Computed values

Calculations on a Zn atom (neighbours O at 1.88, 1.93 and 2.01 Å; nearest metal In at 2.66 Å; 1.86 Å from the defect) at an O vacancy holding one H (charge 0; as H on metal; the missing O was bonded to 2 In and 1 Zn; nearest metals Zn at 1.9 Å, In at 1.9 Å, In at 2.9 Å, In at 2.9 Å and Ga at 3.2 Å) in amorphous In-Ga-Zn oxide (In:Ga:Zn = 4:2:3) with r²SCAN (remark: not checked against measurements; a learned potential made the glass; the isotropic part lacks core polarization; this form is never the stable one in HSE06) yield an isotropic ⁶⁷Zn hyperfine coupling of 176 MHz, a principal ⁶⁷Zn hyperfine value (smallest in size) of 163 MHz, a principal ⁶⁷Zn hyperfine value (middle in size) of 166 MHz and a principal ⁶⁷Zn hyperfine value (largest in size) of 201 MHz.

With r²SCAN+rVV10, we obtain for a free-standing Hf$_{0.5}$Zr$_{0.5}$O$_{2}$ slab (parent phase: polar orthorhombic Pca21, orientation: (001), cation layers: 6) (polar c axis, alternate Hf and Zr layers, 1 × 2 in-plane cell, OH⁻/H⁺ passivation (2 of each, OH⁻ on the positive face, H⁺ on the negative face), 1 Mg-for-Hf substitution and 1 O vacancy per 53 Å² cell, dopants in the middle of the film) (remark: not checked against measurements; the doped film is only metastable; includes a rearrangement of a face) a solution energy (taking up rock-salt MgO and giving off monoclinic HfO2) of 1.046 eV per Mg.

With ωB97M-V/SMD//B3LYP-D4, we obtain for silicon–hydrogen bond cleavage by the HF$_{2}$⁻ ion in water for silicon modeled as a Si(SiH$_{3}$)$_{3}$-H cluster (1 extra explicit H2O, etchant concentration 1 mol/L, stepwise via adduct) (remark: this method missed its lab check; with so few waters the separated reactants lie too high, so the etchant seems too reactive) an electronic energy of the reactant complex relative to the separated reactants of -18.9 kJ/mol, an electronic energy of the first transition state relative to the separated reactants (Si-F forms) of 14.1 kJ/mol, an electronic energy of the intermediate relative to the separated reactants (adduct) of 9.2 kJ/mol and an electronic energy of the product complex relative to the separated reactants of -71.0 kJ/mol.

Calculations on a N–Si defect pair ($\mathrm{N_{O}}$–$\mathrm{Si_{Al}}$) in theta-aluminium oxide in C2/m (charge +1, spin 1/2, on the Al site with 4 O at a mean 1.77 Å and the O site with 3 Al at a mean 1.79 Å, about C1 symmetry, nucleus: Si with 3 O at 1.64 to 1.67 Å and 1 N at 1.72 Å, part of the defect, 1.72 Å from the atom with the most spin) with PBEsol on HSE06 geometries yield a net spin on the atom (in its Voronoi cell) of 0.008 electrons.

With HSE, we obtain for a N–Si defect pair ($\mathrm{N_{O}}$–$\mathrm{Si_{Al}}$) in rhombohedral lanthanum aluminum oxide (ground-state configuration in each charge state) (remark: rough, as the host's stress is far from linear; not checked against measurements) a lowest principal value of the elastic dipole (positive if it expands the crystal) (charge 0) of -5.8 eV, a middle principal value of the elastic dipole (positive if it expands the crystal) (charge 0) of -4.4 eV and a highest principal value of the elastic dipole (positive if it expands the crystal) (charge 0) of -0.7 eV.

With RPBE, we obtain for germanium at the coincidence-lattice interface of iridium (111) with the titanium-terminated (111) face of TiN (area per solute 1.02 nm², supercell with 16:13 surface cells, rotation angle 13.9°, in-plane strains in TiN of 0.8% and 0.8%) (remark: the same calculation in r2SCAN missed its lab check; an idealized interface, with no sites tried inside the TiN; the conductor would break within itself first) a Rice-Wang change in the work of separation per solute atom (negative if embrittling) (solute on the TiN fracture surface) of -1.09 eV.

With r²SCAN, we obtain for anatase TiO$_{2}$ (I41/amd) with a 1.56% Sb fraction on the Ti sublattice (4.6×10²⁰ cm⁻³) (non-SOC calculation, ordered array of neutral impurities, host at its undoped r2SCAN lattice constants) (remark: the same calculation in HSE06 missed its lab check) a computed change in the band gap (undoped host with as many electrons in jellium) of 0.021 eV, an optical effective mass (undoped host with as many electrons in jellium) of 0.773 m_e and a unscreened plasma energy (undoped host with as many electrons in jellium) of 0.903 eV.

With ωB97M-V/SMD//B3LYP-D4, we obtain for silicon–hydrogen bond cleavage by the OH⁻ ion in water for silicon modeled as a Si(SiH$_{3}$)$_{2}$(OH)-H cluster (1 M etchant, 3 more waters treated explicitly, associative channel, distinct from the lowest-lying path found) (remark: this method missed its lab check; rough, as a constrained structure stands in for a saddle) a Gibbs energy barrier at 25 °C (largest rise from the reactants or any minimum reached first) of 51.7 kJ/mol.

With r²SCAN+rVV10, we obtain for tetragonal (P42/nmc) HfO2 with Ga on 9.38% of the cation sites and V on 9.38% of the cation sites (stress-free, one quasi-random Hf26Ga3V3O64 cell) (remark: the tetragonal cell is distorted, and is tetragonal only on average) a density of 9.461 g/cm³ and an effective polar phonon frequency of 265 cm-1.

With r²SCAN with HSE06 band edges + a hydrogenic model with r²SCAN's band mass, we obtain for a Li interstitial in luzonite Ga$_{0.75}$Al$_{0.25}$As (chemically ordered alloy) (remark: a lower state may be missing) a transition level above valence band (+1/0) of 1.66 eV and a transition level below conduction band (+1/0) of 0.01 eV.

Calculations on N on O's site next to Ti on In's site in bixbyite In2O3 in Ia-3 (charge 0, on the In site with 6 O at 2.13 to 2.23 Å) with r²SCAN (remark: such values missed their lab check, which had only other elements) yield an initial-state In 3d binding-energy shift from the perfect crystal (one atom 2.6 Å from the defect's centre) of -0.09 eV, an initial-state In 3d binding-energy shift from the perfect crystal (mean over 2 atoms 2.9 Å from the defect's centre) of -0.10 eV, an initial-state In 3d binding-energy shift from the perfect crystal (one atom 3.6 Å from the defect's centre) of 0.05 eV and an initial-state In 3d binding-energy shift from the perfect crystal (one atom 3.9 Å from the defect's centre) of 0.10 eV.

With r²SCAN, we obtain for an O atom (bonded to 2 Ga and 2 Zn; 2.80 Å from the defect) at an O vacancy (charge +2; the missing O was bonded to 1 Ga and 3 Zn; nearest metals Zn at 2.1 Å, Ga at 2.3 Å, Zn at 2.5 Å, Zn at 2.7 Å and Zn at 2.9 Å) in amorphous gallium zinc oxide with an atomic Ga:Zn ratio of 1:2 (remark: such values missed their lab check; a learned potential made the glass; includes a lasting rearrangement of the glass) a quadrupole coupling C_Q of ¹⁷O of -3.86 MHz and a field-gradient asymmetry η of 0.72.

Calculations on the band of the bend of CH bonded to two C and W (mixed with the C-C stretch of CH bonded to two C and W; the highest in wavenumber of 7 such; 3 modes per cell) at the reacting site after the step aniline → NHPh* + H* (aniline dissociates at a bond to H) on bare W(110) (1.1 nm² cell) with GGA-PBEsol (remark: not checked against measurements; the product may have lower forms) yield an infrared intensity (per cell, field normal to the surface) of 0.8 km/mol.

With rev-vdW-DF2 with HSE06 band edges, we obtain for a Te substitutional on S in wurtzite cadmium(II) sulfide (atoms exchanged with reservoirs of the pure elements) (remark: not checked against measurements) a formation energy with Fermi level in mid gap of 0.88 eV and a most stable charge with Fermi level in mid gap of 0.00 e.

Calculations on gaseous Se(NH2)(OtBu) (name: amido(tert-butoxo)selenium) with ωB97X-D3(BJ) yield a Hirshfeld charge on the Se atom of 0.17 e, a Hirshfeld charge on the amido ligand of -0.03 e and a Hirshfeld charge on the tert-butoxo ligand of -0.14 e.

Calculations on the etch step *RuCl + *Cl → RuCl2(g) (the Ru is an adatom, and takes Cl from the terrace) on Ru(10$\bar{1}$0) with a terrace Cl coverage of 1.1 nm⁻² (0.92 nm² slab cell) with r²SCAN+rVV10 (remark: not checked against measurements; r2SCAN+rVV10's magnetism here may be an artefact) yield a reaction energy (to the adsorbed products, before desorption) of 0.29 eV and a reaction energy (to the adsorbed product in its lowest form found) of -0.05 eV.

Calculations on a single Bi adatom on Si(111), with one F on each top Si atom with r²SCAN+rVV10 (remark: an idealized termination) yield a distance to the nearest F atom (at the easiest hop's saddle) of 3.46 Å, a height above the clean surface's outermost atom (at the easiest hop's saddle) of 2.84 Å, a Bader charge (at the easiest hop's saddle) of 0.09 e and a magnitude of its Hirshfeld spin moment (at the easiest hop's saddle) of 2.85 μB.

Calculations on Br hopping between interstitial positions in wurtzite zinc(II) oxide in P6$_{3}$mc (path: the lowest for long-range travel, charge -1) with GGA-PBEsol (remark: a rival form or path lies close; not checked against measurements) yield a lowest principal value of the saddle's elastic dipole less the ground state's orientation average (positive if it expands the crystal) of -9.3 eV, a middle principal value of the saddle's elastic dipole less the ground state's orientation average (positive if it expands the crystal) of -5.2 eV and a highest principal value of the saddle's elastic dipole less the ground state's orientation average (positive if it expands the crystal) of -1.2 eV.

Calculations on vacancy-mediated migration of Ir in hexagonal molybdenum monophosphide in P$\bar{6}$m2 (substitutional on the Mo site, paired with V_Mo) with r²SCAN (remark: this method missed its lab check; a structure wasn't relaxed in its final electronic state; a saddle isn't fully relaxed; an upper bound) yield an activation energy of diffusion at a fixed vacancy concentration of 3.57 eV.

With detailed balance with unit sticking on r²SCAN+rVV10//rev-vdW-DF2, we obtain for SiI3OC(CH3)(CHC(CH3)(O)) adsorbed on Ni/Si-terminated NiSi(010) (axes b < a < c) (remark: the same calculation in rev-vdW-DF2 missed its lab check on binding energies; a lower, chelated state may have been missed) a log10 of the desorption rate constant in s⁻¹ (200 °C) of -14.5, a log10 of the desorption rate constant in s⁻¹ (300 °C) of -8.4 and a log10 of the desorption rate constant in s⁻¹ (400 °C) of -4.1.

With PBE0-D3(BJ)//ωB97X-D3(BJ), we obtain for the gas-phase dissociative ionization e⁻ + GaMe(NMe2)2 → GaMe(NMe2) + NMe2⁺ (rearranged) + 2 e⁻ (remark: not checked against measurements) a thermochemical threshold energy at 0 K of 8.93 eV.

Calculations on a Mg–Si defect pair ($\mathrm{Mg_{Zr}}$–$\mathrm{Si_{Zr}}$) in m-zirconium oxide (charge -1, spin 1/2, about C1 symmetry, nucleus: Si with 4 O at 1.60 to 1.68 Å, part of the defect, 3.28 Å from the atom with the most spin) with r²SCAN on HSE06 geometries (remark: this charge is never the stable one; the isotropic part lacks core polarization) yield an isotropic ²⁹Si hyperfine coupling a of 1.93 MHz and an axial ²⁹Si hyperfine coupling b (A∥ = a + 2b) of -0.45 MHz.

Calculations on C on Si's site next to a vacancy of Si in 3C-SiC in F-43m (3C polytype, charge -1, Cs symmetry, local vibrational mode: the 3rd highest of 3, mostly of atoms other than the defect's C, in a phonon gap) with r²SCAN (remark: its lab check passed, but had no case like this) yield an isotope shift of the harmonic wavenumber (¹³C in place of ¹²C at the defect's C) of -1.7 cm-1.

Calculations on a Nb–S defect pair ($\mathrm{Nb_{Hf}}$–$\mathrm{S_{O}}$) in monoclinic hafnium dioxide (defect charge -1, spin quantum number 1, O lattice site coordinated to 3 Hf, ⟨d⟩ = 2.08 Å, point symmetry approx. C1) with DD-PBE0 on HSE06 geometries yield a net spin on all the Hf atoms of 0.12 electrons, a net spin on all the Nb atoms of 1.43 electrons, a net spin on all the O atoms of 0.39 electrons and a net spin on all the S atoms of 0.05 electrons.

With r²SCAN+rVV10, we obtain for a Sn atom (in C4H12N2Sn; bonded to 2 N, and to 2 O of the surface) of the adsorbed product of the step O-H* + O-Sn(NMe2)3* → (O)2Sn(NMe2)2* + HNMe2 (earlier: Sn(NMe2)4 binds at O-H and loses NMe2 as HNMe2) on a-InGaZnO$_{4}$ with OH coverage of 6.9 nm⁻² (at a coverage of 0.86/nm²) (remark: one small patch, and a learned potential made the glass; the surface is metastable, as it has a lower form; the product may have lower forms) a shortest bond length Sn-N of 2.02 Å, a longest bond length Sn-N of 2.03 Å, a shortest bond length Sn-O (to the surface) of 2.01 Å, a longest bond length Sn-O (to the surface) of 2.05 Å and a height above the adsorbate-free surface's top heavy atom of 1.1 Å.

Calculations on O-site N near the a-Al$_{2}$O$_{3}$/a-InGaZnO$_{4}$ interface (0.6 Å into the a-InGaZnO$_{4}$ from interface 2) with TASK (remark: one site in one model; the glass itself may hold the carrier; includes a wider rearrangement of the stack; an unsure charge correction; its depth differs with its charge; the same calculation in HSE06 missed its lab check) yield a transition level above valence band of amorphous InGaZnO4 (+5/+1) of 0.80 eV.

Calculations on an extra Rh atom in amorphous SiOₓ with x = 1.75 (charge 0, mean over cells' lowest sites) with HSE06 on r²SCAN geometries (remark: not checked against measurements; the glass is a bond-switching model) yield a solution energy (against a free Rh atom) of -2.23 eV.

Calculations on 6-layer MoS$_{2}$ in AbA BcB CaC BcB AbA BcB stacking (stacking listed bottom to top, anions in uppercase) with optB86b-vdW (remark: not checked against measurements) yield a spacing between the facing atomic planes of layers 1 and 2 (from the bottom) of 3.037 Å, a spacing between the facing atomic planes of layers 2 and 3 (from the bottom) of 3.035 Å, a spacing between the facing atomic planes of layers 3 and 4 (from the bottom) of 3.035 Å, a spacing between the facing atomic planes of layers 4 and 5 (from the bottom) of 3.036 Å and a spacing between the facing atomic planes of layers 5 and 6 (from the bottom) of 3.039 Å.

With HSE, we obtain for Fe on Ga's site next to interstitial H in beta-Ga2O3 in C2/m (on the Ga site with 6 O neighbours at a mean 2.00 Å, net spin 4 μB at charge +2 and 5 μB at charge +1) (remark: the pair isn't bound at some charges) a mass-weighted displacement ΔQ between the charge states (+2/+1) of 1.95 amu^½ Å and a largest displacement of an atom between the charge states (+2/+1) of 0.16 Å.

With r²SCAN ΔSCF, we obtain for an O atom (neighbours Zn at 1.89 Å (which has 4 O), Zn at 1.94 Å (4 O), Zn at 1.95 Å (4 O)) in amorphous multicomponent oxide with In, Ga and Zn cations in a mole ratio of 1:1:4 (non-defective cell, melt-quench realization 6) (remark: not checked against measurements; a learned potential made the glass) a core-level O 1s binding-energy shift (relative to its element's mean in the defect-free film) of -0.60 eV.

With harmonic transition-state theory on RPBE//rev-vdW-DF2, we obtain for CH$_{3}$CH$_{2}$I* → CH$_{2}$CH$_{2}$I* + H* on Ir(111) with 2.5 Me-amd per nm² (1.61 nm² cell, Me-amd: N,N'-dimethylacetamidinate) a log10 of the backward rate constant in s⁻¹ (300 °C, per site at unit coverages) of 6.0 and a log10 of the reaction probability per collision from the gas (300 °C, if the layer doesn't block it) of -15.5.

With r²SCAN+rVV10, we obtain for wurtzite GaN with Cr on 4.17% of the cation sites (stress-free, one quasi-random Ga46Cr2N48 cell) (remark: not checked against measurements) a lattice constant a of 3.184 Å and a lattice constant c of 5.165 Å.